compound; symmetry; method; volume [Å³/atom]
Y₂PtAl; P4/mmm; MACE-MPA-0 (machine-learned potential); 23